amorphous In-Ga-Zn-O (In:Ga:Zn = 1:3:2), O atom (neighbours Ga at 1.87 Å (which has 4 O), Ga at 1.89 Å (4 O), Zn at 2.10 Å (4 O); 2.52 Å from the defect) at an O vacancy with one H 3.9 Å away (charge -1; as H on metal; the missing O was bonded to 2 Ga and 1 Zn; the metals nearest to the vacant site are Zn at 1.2 Å, Ga at 1.8 Å, Ga at 2.2 Å, Zn at 3.1 Å and Zn at 3.6 Å)
functional: LAK on r²SCAN geometries
remark: such values missed their lab check; a learned potential made the glass; metals trap two of the electrons, and in HSE06 such forms are almost never as stable as charge +1; includes a lasting rearrangement of the glass
¹⁷O C_Q: 5.94 MHz
asymmetry ηQ of the quadrupole coupling tensor: 0.73

amorphous In-Ga-Zn oxide (In:Ga:Zn = 10:1:1), O atom (bonded to 3 In and 1 Zn; 2.58 Å from the defect) at an O vacancy (charge +2; the missing O was bonded to 4 In; nearest metals In at 2.1 Å, In at 2.2 Å, In at 2.5 Å, In at 2.6 Å and Zn at 3.4 Å)
functional: r2SCAN
remark: such values missed their lab check; a learned potential made the glass; the sign means little, as η is near 1
¹⁷O C_Q: 2.53 MHz
asymmetry ηQ of the quadrupole coupling tensor: 1

a-InZnO (In:Zn = 5:1), O atom (bonded to 3 In; to 4 In without the defect; 3.05 Å from the defect) at an O vacancy (charge +2; the missing O was bonded to 1 In and 2 Zn; nearest metals In at 2.2 Å, Zn at 2.3 Å, Zn at 2.5 Å, In at 3.2 Å and In at 3.7 Å)
functional: LAK on r²SCAN geometries
remark: such values missed their lab check; a learned potential made the glass
¹⁷O C_Q: -3.62 MHz

amorphous In-Ga-Zn-O (In:Ga:Zn = 1:4:1), O atom (bonded to 2 In and 1 Ga; 2.91 Å from the defect) at interstitial H (charge -1; as H on metal; nearest metals Ga at 1.5 Å, Ga at 2.6 Å, Ga at 2.6 Å, In at 2.9 Å and Zn at 3.2 Å)
functional: LAK on r²SCAN geometries
remark: such values missed their lab check; a learned potential made the glass; usually not the lowest form at this charge; includes a lasting rearrangement of the glass
¹⁷O C_Q: 5.01 MHz

a-GaZnO (Ga:Zn = 1:2), O atom (bonded to 1 Ga and 3 Zn; 3.41 Å from the defect) at an O vacancy holding one H (charge +1; as H on metal; the missing O was bonded to 1 Ga and 3 Zn; nearest metals Ga at 1.8 Å, Zn at 2.3 Å, Zn at 2.4 Å, Zn at 2.5 Å and Zn at 3.6 Å)
functional: r2SCAN
remark: such values missed their lab check; a learned potential made the glass; the sign means little, as η is near 1
¹⁷O C_Q: 3.06 MHz
asymmetry ηQ of the quadrupole coupling tensor: 0.91

amorphous Ga-Zn oxide (Ga:Zn = 1:5), O atom (bonded to 1 Ga and 2 Zn; 3.65 Å from the defect) at an O vacancy holding two H (charge +2; as one H on metal and a hydroxyl; the missing O was bonded to 2 Ga and 1 Zn; nearest metals Ga at 1.7 Å, Zn at 2.0 Å, Ga at 2.9 Å, Zn at 3.0 Å and Ga at 3.3 Å)
functional: LAK on r²SCAN geometries
remark: such values missed their lab check; a learned potential made the glass
¹⁷O C_Q: 4.27 MHz

amorphous In-Ga-Zn oxide (In:Ga:Zn = 2:1:3), O atom (bonded to 2 In and 2 Zn; 3.20 Å from the defect) at an O vacancy with one H 3.6 Å away (charge -1; as H on metal; the missing O was bonded to 1 In, 2 Ga and 1 Zn; the metals nearest to the vacant site are Ga at 1.3 Å, In at 1.7 Å, Zn at 2.7 Å, Ga at 3.1 Å and Zn at 3.3 Å)
functional: LAK on r²SCAN geometries
remark: such values missed their lab check; a learned potential made the glass; metals trap two of the electrons, and in HSE06 such forms are almost never as stable as charge +1
¹⁷O C_Q: 2.83 MHz

amorphous Ga-Zn oxide (Ga:Zn = 1:1), O atom (bonded to 1 Ga and 3 Zn at 1.86 to 2.04 Å), defect-free, quenched sample 8
functional: r2SCAN
remark: such values missed their lab check; a learned potential made the glass
¹⁷O C_Q: -2.87 MHz
asymmetry ηQ of the quadrupole coupling tensor: 0.51

a-InZnO (In:Zn = 1:5), O atom (bonded to 1 In and 3 Zn; 3.78 Å from the defect) at an O vacancy holding one H (charge -1; as H on metal; the missing O was bonded to 1 In and 3 Zn; nearest metals Zn at 1.7 Å, Zn at 1.9 Å, In at 2.1 Å, Zn at 2.6 Å and Zn at 2.9 Å)
functional: LAK on r²SCAN geometries
remark: such values missed their lab check; a learned potential made the glass; it may ionize in a larger cell; metals trap two of the electrons, and in HSE06 such forms are almost never as stable as charge +1
¹⁷O C_Q: 1.68 MHz

a-InZnO (In:Zn = 2:1), O atom (bonded to 2 In and 2 Zn at 1.92 to 2.29 Å), defect-free, quenched sample 8
functional: HSE06 on r²SCAN geometries
remark: such values missed their lab check; a learned potential made the glass
¹⁷O C_Q: -1.50 MHz

amorphous In-Ga oxide (In:Ga = 1:2), O atom (bonded to 1 In and 2 Ga; 3.09 Å from the defect) at interstitial H (charge -1; as a hydroxyl; nearest metals Ga at 2.4 Å, Ga at 2.5 Å, Ga at 2.8 Å, In at 2.9 Å and In at 3.2 Å)
functional: LAK on r²SCAN geometries
remark: such values missed their lab check; a learned potential made the glass; metals trap two of the electrons, and in HSE06 such forms are almost never as stable as charge +1; includes a lasting rearrangement of the glass
¹⁷O C_Q: 4.82 MHz

amorphous In-Ga-Zn oxide (In:Ga:Zn = 3:1:2), O atom (bonded to 2 In, 1 Ga and 1 Zn; to 1 In, 1 Ga and 1 Zn without the defect; 3.44 Å from the defect) at an O vacancy with one H 2.1 Å away (charge -1; as H on metal; the missing O was bonded to 3 In; the metals nearest to the vacant site are In at 1.8 Å, In at 2.1 Å, In at 2.5 Å, In at 3.7 Å and In at 3.7 Å)
functional: r2SCAN
remark: such values missed their lab check; a learned potential made the glass; the structure isn't a minimum in HSE06; it may ionize in a larger cell; metals trap two of the electrons, and in HSE06 such forms are almost never as stable as charge +1
¹⁷O C_Q: -2.74 MHz
asymmetry ηQ of the quadrupole coupling tensor: 0.28